In3GaO6 (space group Cm)
functional: r2SCAN
shear modulus: 41 GPa
Young's modulus: 111 GPa

Ba8Ni3Ta4O24 (space group R-3m, #166), (0001) slab, slab: large
functional: the study of adsorption in HSE06 (starting from r2SCAN's structures)
adsorption energy of OH by HSE06: 2.20 eV